Relaxed structures from a DFT study of interstitial B at the coincidence interface of tetragonal MoSi2(110) with O-terminated α-quartz SiO2(0001)

They can include metastable forms and reference structures, such as a clean host or a free molecule. Learned potentials proposed many of the starting structures, and made any amorphous part.

A periodic cell (BMo47O84Si129), relaxed in r2SCAN with the first 48 atoms held:
261
Lattice="13.5521 0 0 6.7438 11.755 0 -0.2335 0.089 22.9267" pbc="T T T"
Si 16.516 5.208 0.252
Si 14.206 8.975 0.281
Si 16.353 10.419 0.336
Si 7.395 2.476 0.444
Si 11.933 5.32 0.374
Si 7.378 5.059 0.493
Si 9.69 6.48 0.521
Si 7.354 10.395 0.459
Si 11.919 10.469 0.474
Mo 9.691 11.632 0.635
Si 2.939 2.711 0.666
Mo 9.672 3.852 0.741
Mo 14.16 3.919 0.703
Mo 7.372 7.801 0.739
Mo 16.52 7.82 0.676
Mo 18.681 11.581 0.721
Si 5.207 1.284 0.845
Mo 5.17 3.839 0.82
Si 14.221 6.475 0.783
Mo 11.906 7.844 0.814
Mo 14.148 11.671 0.774
Si 9.551 1.259 0.918
Si 5.196 6.381 0.853
Si 9.777 9.135 0.862
Si 18.684 9.075 0.961
Si 13.561 1.619 1.105
Si 11.735 5.017 20.385
Si 16.52 6.663 20.63
Si 7.005 3.799 20.745
Si 12.997 10.16 20.708
Si 10.858 0.272 20.845
Si 2.146 1.629 20.866
O 11.549 3.495 20.899
Si 7.978 8.313 20.953
O 2.802 5.294 21.49
O 13.618 8.91 21.526
O 2.365 0.235 21.636
O 16.378 7.924 21.607
O 7.434 2.557 21.688
O 6.739 5.064 21.739
O 11.591 6.006 21.662
O 17.234 10.795 21.851
O 12.468 11.173 21.883
O 11.331 1.356 22
O 8.478 7.139 22.009
O 7.2 9.367 21.969
O 1.94 2.75 22.056
Si 11.523 3.014 22.494
Si 4.019 0.566 2.943
Mo 1.792 1.887 2.885
Si 8.566 3.208 2.904
Si 13.041 3.308 2.927
Si 6.294 4.485 2.927
Si 10.799 4.505 2.853
Si 15.301 4.532 2.9
Mo 8.547 5.831 2.936
Si 10.812 7.135 2.937
Si 15.347 7.151 2.921
Si 8.505 8.415 2.934
Si 13.053 8.457 2.913
Si 8.541 11.04 2.891
Si 13.061 11.024 2.901
Si 17.541 11.037 2.885
Si 8.525 0.556 3.006
Mo 6.279 1.895 3.01
Mo 10.825 1.875 2.991
Si 4.038 3.232 2.964
Mo 4.028 5.834 3.012
Mo 13.065 5.844 2.958
Si 6.301 7.121 2.978
Si 17.528 8.425 3.02
Mo 6.286 9.732 3.018
Mo 10.777 9.749 3.019
Mo 15.318 9.732 3.007
Si 13.059 0.478 3.069
Si 5.169 1.251 5.185
Si 9.701 1.261 5.2
Si 14.206 1.266 5.215
Si 2.875 2.553 5.194
Si 7.417 2.557 5.218
Si 11.922 2.561 5.23
Mo 5.147 3.865 5.224
Mo 9.677 3.861 5.204
Mo 14.187 3.851 5.199
Si 7.425 5.172 5.185
Si 11.929 5.173 5.198
Si 16.437 5.178 5.228
Si 5.129 6.469 5.221
Si 9.646 6.459 5.171
Si 14.165 6.472 5.181
Mo 7.404 7.775 5.233
Mo 11.919 7.774 5.216
Mo 16.434 7.774 5.249
Si 5.15 9.09 5.241
Si 9.662 9.092 5.2
Si 14.186 9.097 5.191
Si 7.392 10.373 5.248
Si 11.912 10.387 5.221
Si 16.417 10.381 5.211
Mo 9.629 11.72 5.211
Mo 14.165 11.701 5.23
Mo 18.684 11.699 5.246
Si 4.013 0.585 7.428
Si 10.782 7.129 7.437
Si 8.546 0.615 7.463
Si 13.025 0.612 7.476
Mo 1.738 1.923 7.479
Mo 6.279 1.9 7.454
Mo 10.796 1.944 7.498
Si 4.03 3.226 7.459
Si 8.541 3.216 7.484
Si 6.267 4.515 7.477
Si 10.78 4.504 7.485
Si 15.306 4.512 7.515
Mo 3.998 5.833 7.488
Mo 8.528 5.807 7.466
Mo 13.064 5.808 7.478
Si 6.274 7.133 7.493
Si 15.307 7.145 7.454
Si 8.525 8.419 7.487
Si 13.041 8.437 7.474
Si 17.592 8.469 7.55
Mo 6.258 9.719 7.493
Mo 10.771 9.738 7.453
Mo 15.29 9.755 7.477
Si 8.49 11.03 7.486
Si 17.557 11.044 7.502
Si 13.028 11.054 7.487
Si 13.035 3.208 7.554
Si 2.923 2.459 9.638
Mo 5.124 3.858 9.607
Mo 9.56 11.684 9.641
Mo 18.639 11.696 9.649
Si 9.686 1.23 9.731
Si 14.092 1.225 9.67
Si 5.109 1.271 9.653
Si 7.331 2.586 9.726
Mo 9.673 3.877 9.706
Si 7.417 5.119 9.726
Si 11.972 5.125 9.679
Si 5.15 6.505 9.714
Si 9.692 6.453 9.671
Si 14.179 6.473 9.698
Mo 7.451 7.73 9.728
Mo 11.943 7.766 9.659
Mo 16.427 7.845 9.699
Si 9.714 9.052 9.729
Si 11.821 10.384 9.738
Si 16.372 10.462 9.747
Mo 14.098 11.738 9.687
Si 14.17 9.15 9.771
Si 7.327 10.336 9.785
Mo 14.244 3.802 9.892
Si 2.954 5.272 9.869
Mo 18.637 9.153 10.247
Mo 11.722 2.58 10.623
B 13.68 2.876 11.679
Si 2.28 4.092 11.828
Si 6.792 0.539 11.925
O 10.141 3.648 11.897
Si 7.694 6.733 11.909
Si 16.675 8.739 11.935
Si 9.049 11.293 11.909
Si 12.349 7.556 11.971
O 3.554 3.175 12.383
O 18.285 8.773 12.542
O 5.47 1.282 12.558
O 13.136 2.144 12.679
O 8.836 5.85 12.679
O 13.677 6.962 12.715
O 9.766 10.102 12.73
O 7.779 11.68 12.884
O 6.427 6.694 12.973
O 15.815 9.638 12.969
O 15.408 4.96 13.146
O 7.71 0.226 13.232
Si 9.513 4.439 13.175
O 11.436 8.046 13.229
Si 4.59 2.387 13.365
Si 13.653 0.939 13.71
Si 5.598 7.909 13.65
Si 14.427 6.054 13.825
Si 10.535 9.239 13.837
O 5.642 3.411 14.045
O 8.322 3.632 13.992
Si 15.271 10.789 13.964
O 10.7 4.822 14.226
O 6.695 8.884 14.343
O 12.374 0.23 14.368
O 3.667 1.59 14.437
O 11.537 10.267 14.576
O 13.297 5.286 14.676
O 15.378 7.006 14.727
O 4.502 7.312 14.665
O 9.392 8.554 14.74
O 16.532 11.457 14.688
O 1 1.701 14.796
Si 6.992 3.602 14.944
O 14.22 10.088 14.964
Si 11.824 5.148 15.341
Si 7.933 8.777 15.399
Si 17.903 11.813 15.444
Si 2.458 1.835 15.489
Si 16.739 7.144 15.598
Si 12.759 10.273 15.639
O 6.826 5.007 15.74
O 7.046 2.369 16.01
O 2.572 3.339 16.026
O 11.478 6.54 16.106
O 10.936 1.464 16.191
O 7.992 10.174 16.198
O 7.668 7.495 16.318
O 11.926 3.92 16.388
O 12.708 11.694 16.388
O 3.394 5.814 16.479
O 16.608 8.472 16.508
O 18.212 10.61 16.488
O 2.541 0.72 16.648
O 12.528 9.004 16.588
Si 7.301 6.037 16.896
Si 6.579 1.254 17.1
Si 2.751 4.488 17.141
Si 11.341 2.654 17.202
Si 11.992 7.614 17.207
Si 8.565 11.187 17.318
Si 17.395 9.552 17.429
O 8.638 5.411 17.549
O 14.842 4.848 17.727
O 7.909 0.792 17.912
O 5.395 1.831 18.047
O 10.006 3.145 17.977
O 6.103 6.307 17.952
O 13.263 6.998 17.974
O 12.479 2.071 18.196
O 10.74 8.017 18.161
O 9.693 10.467 18.214
O 7.27 11.66 18.152
O 3.761 3.935 18.257
O 4.928 8.744 18.326
O 16.275 10.388 18.261
Si 9.348 4.469 18.647
Si 14.18 5.924 18.746
Si 5.561 7.405 19.027
Si 15.335 11.521 18.964
Si 13.248 0.944 19.068
Si 4.538 2.773 19.062
Si 10.367 9.29 19.093
O 10.557 5.32 19.312
O 15.383 6.701 19.471
O 8.205 4.052 19.699
O 13.208 5.125 19.745
O 11.732 9.789 19.777
O 14.139 10.834 19.789
O 9.568 0.628 19.947
O 3.43 1.943 19.91
O 4.43 6.696 19.91
O 6.869 7.827 19.898
O 18.891 11.818 19.89
O 0.762 1.675 20.028
O 5.604 3.492 20.021
O 9.276 8.871 20.209

A periodic cell (BMo47O84Si129), relaxed in r2SCAN with the first 48 atoms held:
261
Lattice="13.5521 0 0 6.7438 11.755 0 -0.2335 0.089 22.9267" pbc="T T T"
Si 16.516 5.208 0.252
Si 14.206 8.975 0.281
Si 16.353 10.419 0.336
Si 7.395 2.476 0.444
Si 11.933 5.32 0.374
Si 7.378 5.059 0.493
Si 9.69 6.48 0.521
Si 7.354 10.395 0.459
Si 11.919 10.469 0.474
Mo 9.691 11.632 0.635
Si 2.939 2.711 0.666
Mo 9.672 3.852 0.741
Mo 14.16 3.919 0.703
Mo 7.372 7.801 0.739
Mo 16.52 7.82 0.676
Mo 18.681 11.581 0.721
Si 5.207 1.284 0.845
Mo 5.17 3.839 0.82
Si 14.221 6.475 0.783
Mo 11.906 7.844 0.814
Mo 14.148 11.671 0.774
Si 9.551 1.259 0.918
Si 5.196 6.381 0.853
Si 9.777 9.135 0.862
Si 18.684 9.075 0.961
Si 13.561 1.619 1.105
Si 11.735 5.017 20.385
Si 16.52 6.663 20.63
Si 7.005 3.799 20.745
Si 12.997 10.16 20.708
Si 10.858 0.272 20.845
Si 2.146 1.629 20.866
O 11.549 3.495 20.899
Si 7.978 8.313 20.953
O 2.802 5.294 21.49
O 13.618 8.91 21.526
O 2.365 0.235 21.636
O 16.378 7.924 21.607
O 7.434 2.557 21.688
O 6.739 5.064 21.739
O 11.591 6.006 21.662
O 17.234 10.795 21.851
O 12.468 11.173 21.883
O 11.331 1.356 22
O 8.478 7.139 22.009
O 7.2 9.367 21.969
O 1.94 2.75 22.056
Si 11.523 3.014 22.494
Si 4.027 0.56 2.942
Mo 1.799 1.881 2.884
Si 8.572 3.202 2.907
Si 13.047 3.305 2.925
Si 6.301 4.48 2.927
Si 10.805 4.501 2.854
Si 15.309 4.527 2.895
Mo 8.553 5.827 2.934
Si 10.818 7.129 2.939
Si 15.352 7.145 2.919
Si 8.514 8.411 2.936
Si 13.058 8.452 2.914
Si 8.549 11.034 2.893
Si 13.066 11.018 2.903
Si 17.546 11.032 2.886
Si 8.53 0.55 3.004
Mo 6.287 1.889 3.009
Mo 10.833 1.87 2.982
Si 4.046 3.226 2.964
Mo 4.034 5.829 3.006
Mo 13.07 5.84 2.956
Si 6.31 7.115 2.976
Si 17.534 8.419 3.016
Mo 6.296 9.726 3.012
Mo 10.784 9.743 3.021
Mo 15.323 9.726 3.001
Si 13.072 0.47 3.065
Si 5.18 1.24 5.19
Si 0.667 1.253 5.213
Si 9.71 1.254 5.197
Si 2.89 2.542 5.193
Si 7.429 2.549 5.22
Si 11.938 2.556 5.21
Mo 14.2 3.843 5.185
Mo 5.16 3.855 5.22
Mo 9.687 3.856 5.197
Si 7.438 5.16 5.188
Si 11.939 5.163 5.203
Si 16.447 5.164 5.221
Si 9.658 6.447 5.179
Si 5.144 6.458 5.205
Si 14.178 6.462 5.179
Mo 7.417 7.763 5.232
Mo 11.932 7.764 5.217
Mo 16.445 7.767 5.24
Si 5.159 9.08 5.225
Si 9.675 9.077 5.213
Si 14.198 9.088 5.19
Si 11.921 10.377 5.231
Si 16.427 10.373 5.204
Mo 9.644 11.703 5.208
Mo 14.175 11.691 5.228
Mo 18.697 11.688 5.232
Si 7.406 10.362 5.25
Si 4.021 0.567 7.448
Mo 10.801 1.923 7.446
Si 10.81 7.094 7.44
Si 15.325 7.132 7.444
Si 8.559 0.604 7.455
Si 13.044 0.621 7.468
Mo 1.761 1.905 7.454
Mo 6.297 1.89 7.454
Si 4.038 3.206 7.463
Si 8.57 3.205 7.494
Si 13.059 3.196 7.525
Si 6.283 4.493 7.475
Si 10.815 4.476 7.526
Si 15.319 4.487 7.519
Mo 4.013 5.817 7.463
Mo 8.548 5.78 7.474
Mo 13.085 5.795 7.472
Si 6.281 7.112 7.481
Si 8.55 8.398 7.51
Si 13.063 8.423 7.472
Si 17.603 8.455 7.524
Mo 6.261 9.71 7.476
Mo 10.791 9.701 7.471
Mo 15.309 9.744 7.478
Si 8.52 11.015 7.482
Si 13.044 11.041 7.5
Si 17.569 11.049 7.488
Si 5.098 1.248 9.635
Mo 5.134 3.847 9.61
Mo 9.575 11.633 9.626
Mo 18.645 11.734 9.632
Si 9.752 1.302 9.709
Si 14.14 1.255 9.718
Si 2.908 2.404 9.682
Si 7.365 2.559 9.721
Si 7.446 5.076 9.723
Si 12.036 5.076 9.748
Si 2.958 5.235 9.736
Si 9.728 6.409 9.678
Si 14.203 6.445 9.702
Si 5.155 6.451 9.712
Mo 7.455 7.666 9.711
Mo 11.989 7.722 9.654
Mo 16.47 7.848 9.699
Si 7.23 10.495 9.657
Si 16.411 10.49 9.731
Mo 14.116 11.742 9.69
Mo 9.729 3.849 9.777
Mo 14.294 3.805 9.794
Si 9.835 8.942 9.811
Si 14.196 9.151 9.756
Si 11.863 10.387 9.768
Mo 5.116 9.106 10.286
Mo 11.949 2.52 10.796
B 8.317 9.489 10.971
Si 6.753 0.605 11.914
O 10.059 3.716 11.941
Si 15.61 3.982 11.876
Si 7.655 6.757 11.917
Si 16.616 8.77 11.932
Si 12.293 7.733 11.993
Si 8.757 11.074 11.97
O 3.509 3.29 12.35
O 5.423 1.362 12.514
O 18.235 8.836 12.522
O 12.48 2.039 12.597
O 8.78 5.914 12.721
O 7.486 11.787 12.733
O 13.52 7.075 12.84
O 15.776 9.717 12.93
O 6.407 6.816 12.983
O 15.31 5.048 13.074
O 11.405 8.528 13.08
O 9.937 10.854 13.095
O 7.697 0.327 13.21
Si 9.453 4.492 13.217
Si 4.518 2.448 13.338
Si 13.365 1.058 13.549
Si 5.497 7.965 13.669
Si 14.325 6.088 13.841
Si 10.438 9.55 13.881
Si 15.197 10.846 13.943
O 5.588 3.437 14.041
O 8.261 3.674 14.015
O 10.616 4.897 14.284
O 3.561 1.693 14.388
O 9.162 8.688 14.377
O 12.321 0.21 14.466
O 14.403 1.895 14.502
O 6.491 8.948 14.469
O 4.364 7.294 14.585
O 13.24 5.245 14.671
O 15.275 7.011 14.773
O 14.067 10.107 14.817
O 16.43 11.45 14.762
Si 6.931 3.588 14.955
O 11.33 10.153 15.068
Si 2.25 1.884 15.328
Si 7.861 8.764 15.33
Si 11.779 5.173 15.367
Si 11.085 0.065 15.486
Si 16.662 7.126 15.602
O 6.747 4.952 15.806
Si 12.769 10.218 15.777
O 7.004 2.324 15.98
O 2.39 3.333 16.01
O 11.512 6.606 16.1
O 7.765 7.378 16.124
O 10.854 1.474 16.234
O 8.006 10.017 16.311
O 2.295 0.702 16.43
O 11.858 3.951 16.422
O 3.343 5.777 16.445
O 16.589 8.44 16.539
O 18.142 10.619 16.531
O 12.798 11.633 16.523
O 12.828 8.934 16.733
Si 7.303 6.033 16.867
Si 6.592 1.261 17.137
Si 2.682 4.459 17.116
Si 11.304 2.662 17.223
Si 12.016 7.636 17.252
Si 8.512 11.191 17.283
Si 17.344 9.55 17.457
O 8.623 5.415 17.563
O 14.805 4.857 17.753
O 6.116 6.418 17.898
O 7.934 0.88 17.97
O 9.987 3.147 18.03
O 5.387 1.831 18.056
O 13.12 6.908 18.149
O 10.702 8.16 18.056
O 7.223 11.652 18.134
O 12.467 2.084 18.196
O 3.725 3.899 18.205
O 9.696 10.627 18.241
O 16.21 10.381 18.274
O 4.882 8.779 18.382
Si 9.349 4.49 18.664
Si 14.158 5.888 18.817
Si 5.546 7.434 19.031
Si 15.32 11.548 18.98
Si 13.237 0.949 19.057
Si 4.529 2.785 19.051
Si 10.339 9.382 19.064
O 10.579 5.347 19.298
O 15.367 6.705 19.489
O 8.225 4.089 19.738
O 13.254 5.048 19.846
O 11.714 9.798 19.793
O 14.116 10.865 19.794
O 3.438 1.963 19.93
O 4.423 6.678 19.893
O 6.846 7.822 19.927
O 18.887 11.825 19.892
O 9.564 0.632 19.967
O 0.77 1.664 20.014
O 5.61 3.52 19.99
O 9.242 8.893 20.158

A periodic cell (BMo47O84Si129), relaxed in r2SCAN with the first 48 atoms held:
261
Lattice="13.5521 0 0 6.7438 11.755 0 -0.2335 0.089 22.9267" pbc="T T T"
Si 16.516 5.208 0.252
Si 14.206 8.975 0.281
Si 16.353 10.419 0.336
Si 7.395 2.476 0.444
Si 11.933 5.32 0.374
Si 7.378 5.059 0.493
Si 9.69 6.48 0.521
Si 7.354 10.395 0.459
Si 11.919 10.469 0.474
Mo 9.691 11.632 0.635
Si 2.939 2.711 0.666
Mo 9.672 3.852 0.741
Mo 14.16 3.919 0.703
Mo 7.372 7.801 0.739
Mo 16.52 7.82 0.676
Mo 18.681 11.581 0.721
Si 5.207 1.284 0.845
Mo 5.17 3.839 0.82
Si 14.221 6.475 0.783
Mo 11.906 7.844 0.814
Mo 14.148 11.671 0.774
Si 9.551 1.259 0.918
Si 5.196 6.381 0.853
Si 9.777 9.135 0.862
Si 18.684 9.075 0.961
Si 13.561 1.619 1.105
Si 11.735 5.017 20.385
Si 16.52 6.663 20.63
Si 7.005 3.799 20.745
Si 12.997 10.16 20.708
Si 10.858 0.272 20.845
Si 2.146 1.629 20.866
O 11.549 3.495 20.899
Si 7.978 8.313 20.953
O 2.802 5.294 21.49
O 13.618 8.91 21.526
O 2.365 0.235 21.636
O 16.378 7.924 21.607
O 7.434 2.557 21.688
O 6.739 5.064 21.739
O 11.591 6.006 21.662
O 17.234 10.795 21.851
O 12.468 11.173 21.883
O 11.331 1.356 22
O 8.478 7.139 22.009
O 7.2 9.367 21.969
O 1.94 2.75 22.056
Si 11.523 3.014 22.494
Si 4.028 0.561 2.942
Mo 1.8 1.884 2.883
Si 8.574 3.202 2.906
Si 13.05 3.307 2.924
Si 6.301 4.481 2.928
Si 10.807 4.501 2.852
Si 15.311 4.529 2.896
Mo 8.552 5.827 2.932
Si 10.818 7.13 2.937
Si 15.355 7.146 2.922
Si 8.512 8.41 2.936
Si 13.059 8.452 2.914
Si 8.55 11.034 2.889
Si 13.068 11.018 2.9
Si 17.548 11.031 2.887
Si 8.532 0.549 3.003
Mo 6.288 1.891 3.008
Mo 10.835 1.87 2.98
Si 4.047 3.229 2.964
Mo 4.036 5.83 3.011
Mo 13.073 5.84 2.957
Si 6.308 7.114 2.979
Si 17.534 8.419 3.021
Mo 6.296 9.723 3.014
Mo 10.784 9.743 3.018
Mo 15.325 9.726 3.006
Si 13.074 0.469 3.063
Si 5.185 1.244 5.186
Si 9.715 1.25 5.193
Si 0.67 1.255 5.209
Si 2.893 2.545 5.191
Si 7.431 2.547 5.215
Si 11.945 2.554 5.206
Mo 14.203 3.844 5.19
Mo 5.164 3.86 5.229
Mo 9.692 3.852 5.196
Si 7.442 5.162 5.191
Si 11.941 5.165 5.2
Si 16.45 5.168 5.226
Si 9.663 6.448 5.168
Si 5.144 6.462 5.221
Si 14.176 6.465 5.18
Mo 7.415 7.762 5.238
Mo 11.931 7.766 5.213
Si 5.162 9.08 5.241
Si 9.672 9.078 5.204
Si 14.196 9.088 5.193
Si 7.406 10.365 5.244
Si 11.923 10.378 5.22
Si 16.428 10.371 5.208
Mo 9.646 11.707 5.2
Mo 14.175 11.692 5.226
Mo 18.7 11.687 5.227
Mo 16.447 7.763 5.252
Si 4.031 0.573 7.417
Si 8.57 0.594 7.449
Mo 10.818 1.905 7.435
Si 10.793 7.101 7.447
Si 13.058 0.599 7.463
Mo 1.771 1.901 7.455
Mo 6.303 1.885 7.457
Si 4.048 3.214 7.469
Si 8.594 3.185 7.481
Si 13.06 3.19 7.526
Si 6.297 4.496 7.473
Si 10.828 4.474 7.511
Si 15.315 4.496 7.525
Mo 4.014 5.82 7.499
Mo 8.569 5.781 7.452
Mo 13.074 5.803 7.47
Si 6.295 7.117 7.524
Si 15.309 7.141 7.45
Si 8.527 8.405 7.503
Si 13.043 8.427 7.475
Mo 6.267 9.727 7.477
Mo 10.78 9.72 7.454
Mo 15.3 9.746 7.477
Si 8.511 11.021 7.478
Si 13.038 11.041 7.493
Si 17.576 11.045 7.494
Si 17.6 8.471 7.55
Si 5.118 1.271 9.636
Mo 5.219 3.876 9.65
Si 7.655 4.931 9.643
Mo 9.588 11.671 9.632
Mo 18.703 11.669 9.648
Si 9.796 1.25 9.701
Si 14.14 1.253 9.678
Si 2.93 2.456 9.659
Si 7.414 2.494 9.732
Si 12.038 5.071 9.742
Si 14.157 6.47 9.699
Si 4.988 6.621 9.709
Mo 7.389 7.72 9.733
Mo 11.928 7.746 9.658
Mo 16.393 7.874 9.715
Si 9.697 9.037 9.725
Si 11.824 10.372 9.746
Si 16.38 10.475 9.738
Mo 14.114 11.726 9.68
Mo 9.796 3.795 9.761
Mo 14.287 3.802 9.781
Si 16.443 5.258 9.779
Si 9.682 6.435 9.751
Si 14.149 9.151 9.768
Si 7.398 10.323 9.758
Mo 5.166 9.19 10.242
Mo 11.97 2.503 10.813
B 6.237 5.58 10.768
Si 15.681 4.012 11.842
Si 6.762 0.559 11.911
O 10.113 3.582 11.936
Si 8.94 11.414 11.903
Si 7.479 6.459 11.99
Si 12.27 7.599 11.99
Si 16.664 8.72 11.955
O 3.536 3.263 12.346
O 5.425 1.306 12.512
O 18.289 8.828 12.516
O 12.52 2.03 12.619
O 0.866 0.089 12.74
O 8.762 5.743 12.708
O 13.571 7.006 12.771
O 9.653 10.286 12.806
O 15.81 9.671 12.945
O 15.315 4.978 13.106
O 7.69 0.262 13.21
Si 9.465 4.357 13.206
O 11.315 8.16 13.173
Si 4.528 2.407 13.325
O 6.548 6.921 13.261
Si 13.401 1.064 13.57
Si 5.564 8.081 13.748
Si 14.348 6.058 13.835
Si 10.43 9.338 13.838
Si 15.246 10.818 13.944
O 8.281 3.533 14.024
O 5.586 3.37 14.07
O 3.529 1.608 14.324
O 10.635 4.779 14.264
O 12.383 0.175 14.47
O 14.408 1.894 14.55
O 6.561 9.117 14.491
O 11.469 10.302 14.611
O 13.235 5.283 14.692
O 15.313 7 14.733
O 4.4 7.458 14.67
O 9.285 8.62 14.705
O 16.496 11.469 14.693
O 14.169 10.107 14.906
Si 6.947 3.507 14.961
Si 2.275 1.86 15.336
Si 11.769 5.105 15.36
Si 7.85 8.774 15.433
Si 17.872 11.778 15.476
Si 16.671 7.145 15.609
Si 12.727 10.235 15.63
O 6.779 4.873 15.814
O 6.994 2.243 15.981
O 2.464 3.307 16.005
O 11.411 6.48 16.154
O 7.586 7.379 16.165
O 10.892 1.405 16.269
O 2.329 0.67 16.429
O 11.91 3.868 16.39
O 3.384 5.764 16.397
O 7.969 9.999 16.446
O 12.549 8.905 16.497
O 18.132 10.543 16.495
O 12.682 11.592 16.487
O 16.509 8.404 16.609
Si 7.269 5.981 16.88
Si 6.555 1.185 17.126
Si 2.721 4.462 17.097
Si 11.31 2.629 17.227
Si 11.947 7.591 17.205
Si 8.536 11.198 17.336
Si 17.345 9.504 17.466
O 8.63 5.432 17.557
O 14.841 4.88 17.72
O 7.912 0.776 17.922
O 9.98 3.151 17.991
O 6.099 6.297 17.956
O 13.195 6.989 18.026
O 5.389 1.793 18.073
O 10.693 8.106 18.107
O 12.452 2.089 18.241
O 3.754 3.901 18.197
O 7.268 11.701 18.186
O 4.911 8.719 18.344
O 16.261 10.358 18.322
O 9.742 10.627 18.259
Si 9.343 4.487 18.65
Si 14.166 5.93 18.757
Si 4.535 2.773 19.048
Si 5.559 7.387 19.034
Si 15.335 11.519 18.983
Si 13.236 0.965 19.096
Si 10.35 9.362 19.078
O 10.564 5.333 19.308
O 15.369 6.712 19.482
O 8.211 4.072 19.716
O 13.219 5.107 19.765
O 11.731 9.781 19.787
O 14.133 10.851 19.81
O 3.422 1.959 19.91
O 4.429 6.673 19.918
O 6.861 7.808 19.916
O 18.894 11.811 19.905
O 9.568 0.639 19.955
O 5.605 3.501 20.004
O 0.745 1.695 20.061
O 9.245 8.908 20.176
